DFT results

| crystal | symmetry | method | optical absorption edge at 1 μm⁻¹ (direct transitions only) [eV] | computed absorption onset relative to the band gap [eV] | optical absorption edge at 10 μm⁻¹ (direct transitions only) [eV] | 589 nm absorption coefficient due to k-conserving transitions [per μm] | ideal solar cell efficiency for a 0.5 μm thick absorber with direct absorption only [%] |
|---|---|---|---|---|---|---|---|
| beta-copper(II) diphosphate | C2/m | r²SCAN shifted to the HSE06 gap | 4.34 | 0.10 | 4.63 | 0.00 | 0.0 |